Relaxed structures from a DFT study of pyridine adsorbed on bare WC(0001), ending in W

They can include metastable forms and reference structures, such as a clean host or a free molecule. Learned potentials proposed many of the starting structures, and made any amorphous part.

A slab (C41H5NW48), relaxed in r2SCAN+rVV10 with the first 36 atoms held:
95
Lattice="10.0706 0 0 -5.0353 8.7213 0 0 0 29" pbc="T T F"
W 0 0 5
W 5.035 0 5
W 2.518 1.454 5
W 7.553 1.454 5
W 0 2.907 5
W 5.035 2.907 5
W -2.518 4.361 5
W 2.518 4.361 5
W 0 5.814 5
W 5.035 5.814 5
W -2.518 7.268 5
W 2.518 7.268 5
C 1.679 0 6.416
C 6.714 0 6.416
C -0.839 1.454 6.416
C 4.196 1.454 6.416
C 1.679 2.907 6.416
C 6.714 2.907 6.416
C -0.839 4.361 6.416
C 4.196 4.361 6.416
C -3.357 5.814 6.416
C 1.679 5.814 6.416
C -0.839 7.268 6.416
C 4.196 7.268 6.416
W 0 0 7.833
W 5.035 0 7.833
W 2.518 1.454 7.833
W 7.553 1.454 7.833
W 0 2.907 7.833
W 5.035 2.907 7.833
W -2.518 4.361 7.833
W 2.518 4.361 7.833
W 0 5.814 7.833
W 5.035 5.814 7.833
W -2.518 7.268 7.833
W 2.518 7.268 7.833
C 1.681 0.004 9.25
C -0.839 1.454 9.249
C -0.843 4.361 9.25
C -0.839 7.268 9.249
C 1.681 8.719 9.25
C 4.197 1.459 9.255
C 1.682 2.91 9.255
C 6.71 2.909 9.256
C 4.197 4.361 9.267
C 1.682 5.812 9.255
C 6.71 5.814 9.256
C 4.198 7.264 9.255
W 0.003 0.001 10.663
W 5.038 0 10.662
W 2.522 1.461 10.671
W 7.554 1.451 10.664
W -0.001 2.909 10.662
W 5.033 2.912 10.684
W 2.523 4.361 10.682
W 7.548 4.361 10.672
W -0.001 5.813 10.663
W 5.034 5.81 10.684
W -2.516 7.271 10.663
W 2.522 7.261 10.671
C 1.69 0.02 12.091
C -0.838 1.453 12.081
C 4.201 1.451 12.104
C 1.672 2.911 12.105
C 6.718 2.899 12.108
C -0.862 4.36 12.092
C -3.353 5.82 12.108
C 1.672 5.808 12.107
C -0.837 7.267 12.081
C 4.202 7.268 12.106
C 1.69 8.698 12.091
C 4.188 4.36 12.188
W 0.013 0.026 13.436
W 7.568 1.419 13.439
W -0.03 2.898 13.436
W -0.033 5.821 13.437
W -2.501 7.298 13.438
W 0.012 8.696 13.435
W 2.516 1.45 13.466
W 5.081 2.827 13.536
W -2.512 4.359 13.469
W 5.082 5.892 13.536
W 2.514 7.271 13.466
W 2.408 4.359 13.55
C 3.525 3.156 15.555
N 2.821 4.357 15.56
C 5.67 4.357 15.601
C 3.524 5.557 15.562
C 4.944 3.117 15.73
C 4.943 5.596 15.73
H 2.928 2.296 15.882
H 6.713 4.357 15.93
H 2.927 6.417 15.885
H 5.413 2.25 16.172
H 5.414 6.465 16.166

A slab (C41H5NW48), relaxed in r2SCAN+rVV10 with the first 36 atoms held:
95
Lattice="10.0706 0 0 -5.0353 8.7213 0 0 0 29" pbc="T T F"
W 0 0 5
W 5.035 0 5
W 2.518 1.454 5
W 7.553 1.454 5
W 0 2.907 5
W 5.035 2.907 5
W -2.518 4.361 5
W 2.518 4.361 5
W 0 5.814 5
W 5.035 5.814 5
W -2.518 7.268 5
W 2.518 7.268 5
C 1.679 0 6.416
C 6.714 0 6.416
C -0.839 1.454 6.416
C 4.196 1.454 6.416
C 1.679 2.907 6.416
C 6.714 2.907 6.416
C -0.839 4.361 6.416
C 4.196 4.361 6.416
C -3.357 5.814 6.416
C 1.679 5.814 6.416
C -0.839 7.268 6.416
C 4.196 7.268 6.416
W 0 0 7.833
W 5.035 0 7.833
W 2.518 1.454 7.833
W 7.553 1.454 7.833
W 0 2.907 7.833
W 5.035 2.907 7.833
W -2.518 4.361 7.833
W 2.518 4.361 7.833
W 0 5.814 7.833
W 5.035 5.814 7.833
W -2.518 7.268 7.833
W 2.518 7.268 7.833
C 1.678 0.001 9.252
C 6.713 0.001 9.256
C -0.839 1.454 9.256
C 4.197 1.452 9.253
C 1.677 2.908 9.253
C 6.714 2.907 9.252
C -0.838 4.36 9.253
C 4.197 4.363 9.252
C 1.679 5.816 9.253
C 6.712 5.815 9.253
C -0.838 7.27 9.253
C 4.196 7.269 9.256
W -0.001 0.001 10.671
W 5.037 0.001 10.675
W 2.517 1.453 10.666
W 7.553 1.453 10.671
W -0.002 2.905 10.674
W 5.035 2.908 10.667
W -2.518 4.361 10.666
W 2.517 4.362 10.666
W 0 5.814 10.666
W 5.033 5.818 10.674
W -2.518 7.269 10.667
W 2.517 7.269 10.671
C 6.721 0 12.119
C 4.198 1.449 12.105
C 9.232 1.437 12.121
C 1.673 2.902 12.102
C 6.713 2.905 12.095
C -0.839 4.353 12.103
C 4.196 4.366 12.103
C 1.68 5.816 12.096
C 6.707 5.816 12.101
C -0.837 7.271 12.105
C 4.196 7.284 12.121
C -3.361 8.719 12.095
W 2.539 1.446 13.449
W 5.03 2.935 13.447
W 2.497 4.346 13.445
W 7.532 4.376 13.445
W -0.005 5.785 13.447
W -2.497 7.272 13.448
W 0.039 0.001 13.533
W 5.017 0 13.476
W 7.529 1.49 13.511
W 0.009 2.913 13.472
W 5.043 5.811 13.471
W 2.495 7.234 13.512
C 6.92 0.003 15.514
C 9.066 1.201 15.503
C 4.036 7.536 15.52
N 9.799 0.008 15.591
C 7.636 1.259 15.689
C 2.607 7.475 15.696
H 5.869 0.002 15.84
H -0.424 2.078 15.827
H 4.62 6.661 15.839
H 7.188 2.075 16.236
H 2.157 6.65 16.228

A slab (C41H5NW48), relaxed in rev-vdW-DF2 with the first 36 atoms held:
95
Lattice="10.1008 0 0 -5.0504 8.7475 0 0 0 29.087" pbc="T T F"
W 0 0 5.015
W 5.05 0 5.015
W 2.526 1.458 5.015
W 7.576 1.458 5.015
W 0 2.916 5.015
W 5.05 2.916 5.015
W -2.526 4.374 5.015
W 2.526 4.374 5.015
W 0 5.831 5.015
W 5.05 5.831 5.015
W -2.526 7.29 5.015
W 2.526 7.29 5.015
C 1.684 0 6.435
C 6.734 0 6.435
C -0.842 1.458 6.435
C 4.209 1.458 6.435
C 1.684 2.916 6.435
C 6.734 2.916 6.435
C -0.841 4.374 6.435
C 4.209 4.374 6.435
C -3.367 5.831 6.435
C 1.684 5.831 6.435
C -0.842 7.29 6.435
C 4.209 7.29 6.435
W 0 0 7.857
W 5.05 0 7.857
W 2.526 1.458 7.857
W 7.576 1.458 7.857
W 0 2.916 7.857
W 5.05 2.916 7.857
W -2.526 4.374 7.857
W 2.526 4.374 7.857
W 0 5.831 7.857
W 5.05 5.831 7.857
W -2.526 7.29 7.857
W 2.526 7.29 7.857
C 1.685 0.003 9.277
C -0.842 1.458 9.277
C 4.208 1.461 9.28
C 1.686 2.918 9.281
C 6.731 2.917 9.281
C -0.845 4.374 9.277
C 4.209 4.374 9.288
C 1.686 5.83 9.281
C 6.731 5.832 9.281
C -0.842 7.29 9.277
C 4.209 7.287 9.281
C 1.685 8.746 9.277
W 0.002 0 10.698
W 5.052 0.001 10.698
W 2.528 1.464 10.704
W 7.575 1.457 10.699
W -0.001 2.918 10.698
W 5.048 2.92 10.71
W 2.528 4.374 10.709
W 7.57 4.374 10.706
W -0.001 5.83 10.698
W 5.048 5.828 10.71
W -2.525 7.291 10.699
W 2.529 7.284 10.705
C 1.693 0.017 12.131
C -0.84 1.458 12.12
C 4.215 1.46 12.139
C 1.68 2.924 12.143
C 6.732 2.909 12.146
C -0.863 4.373 12.134
C -3.37 5.835 12.146
C 1.68 5.821 12.145
C -0.84 7.289 12.12
C 4.215 7.285 12.142
C 1.692 8.727 12.13
C 4.2 4.374 12.188
W 0.008 0.025 13.482
W 7.592 1.427 13.484
W 2.525 1.455 13.504
W -0.028 2.906 13.482
W -2.521 4.372 13.51
W -0.03 5.841 13.483
W -2.508 7.315 13.483
W 2.522 7.294 13.503
W 0.008 8.725 13.48
W 5.076 2.87 13.568
W 2.454 4.371 13.584
W 5.077 5.875 13.568
C 3.535 3.164 15.607
N 2.82 4.365 15.627
C 5.687 4.366 15.624
C 3.533 5.564 15.627
C 4.963 3.117 15.775
C 4.959 5.611 15.78
H 2.938 2.29 15.924
H 6.743 4.366 15.946
H 2.935 6.438 15.937
H 5.43 6.475 16.25
H 5.43 2.258 16.255

A slab (C41H5NW48), relaxed in vdW-DF2 with the first 36 atoms held:
95
Lattice="10.3133 0 0 -5.1566 8.9315 0 0 0 29.6989" pbc="T T F"
W 0 0 5.12
W 5.156 0 5.12
W 2.579 1.489 5.12
W 7.735 1.489 5.12
W 0 2.977 5.12
W 5.156 2.977 5.12
W -2.579 4.466 5.12
W 2.579 4.466 5.12
W 0 5.954 5.12
W 5.156 5.954 5.12
W -2.579 7.443 5.12
W 2.579 7.443 5.12
C 1.719 0 6.571
C 6.876 0 6.571
C -0.859 1.489 6.571
C 4.297 1.489 6.571
C 1.719 2.977 6.571
C 6.876 2.977 6.571
C -0.859 4.466 6.571
C 4.297 4.466 6.571
C -3.438 5.954 6.571
C 1.72 5.954 6.571
C -0.859 7.443 6.571
C 4.297 7.443 6.571
W 0 0 8.022
W 5.156 0 8.022
W 2.579 1.489 8.022
W 7.735 1.489 8.022
W 0 2.977 8.022
W 5.156 2.977 8.022
W -2.579 4.466 8.022
W 2.579 4.466 8.022
W 0 5.954 8.022
W 5.156 5.954 8.022
W -2.579 7.443 8.022
W 2.579 7.443 8.022
C 1.72 0.003 9.469
C -0.859 1.489 9.468
C 4.298 1.494 9.475
C 1.722 2.98 9.475
C 6.871 2.979 9.475
C -0.863 4.466 9.469
C 4.298 4.466 9.487
C 1.722 5.952 9.475
C 6.871 5.954 9.475
C -0.859 7.443 9.468
C 4.298 7.439 9.475
C 1.72 8.93 9.469
W 0.002 0 10.915
W 5.158 0.002 10.915
W 2.582 1.497 10.923
W 7.734 1.488 10.916
W -0.001 2.979 10.914
W 5.153 2.983 10.938
W 2.582 4.466 10.937
W 7.728 4.466 10.924
W -0.001 5.953 10.915
W 5.154 5.95 10.938
W -2.579 7.444 10.915
W 2.583 7.436 10.923
C 1.728 0.016 12.373
C -0.858 1.488 12.362
C 4.306 1.495 12.392
C 1.717 2.986 12.392
C 6.869 2.971 12.396
C -0.879 4.465 12.374
C 1.716 5.943 12.393
C 6.869 5.958 12.395
C -0.858 7.442 12.362
C 4.306 7.434 12.394
C 1.727 8.913 12.372
C 4.287 4.466 12.47
W 0.007 0.028 13.752
W 2.567 1.464 13.772
W 7.752 1.459 13.755
W -0.027 2.963 13.752
W -2.553 4.465 13.776
W -0.03 5.968 13.753
W -2.56 7.468 13.753
W 2.565 7.468 13.772
W 0.006 8.907 13.751
W 5.198 2.911 13.862
W 2.473 4.464 13.869
W 5.199 6.02 13.86
C 3.656 3.259 16.036
N 2.948 4.463 15.951
C 3.655 5.665 16.046
C 5.804 4.463 16.084
C 5.077 3.216 16.175
C 5.074 5.708 16.177
H 3.054 2.4 16.323
H 3.053 6.526 16.328
H 6.849 4.464 16.384
H 5.549 2.342 16.599
H 5.549 6.585 16.594
